Calculated properties

hexagonal La2O3 (space group P-3m1), Zr on La's site next to a vacancy of O, charge 0, spin 1/2, on the O site with 4 La at a mean 2.39 Å, about Cs symmetry, nucleus: La with 7 O at 2.36 to 2.69 Å, 5.85 Å from the atom with the most spin; PBEsol on HSE06 geometries (remark: hardly checked against measurements for such a metal; this charge is never the stable one; the orbital term is left out, and may be large; the isotropic part lacks core polarization); isotropic part of the ¹³⁹La hyperfine tensor: 7.36 MHz; anisotropic ¹³⁹La hyperfine coupling constant b (A∥ = a + 2b): 1.12 MHz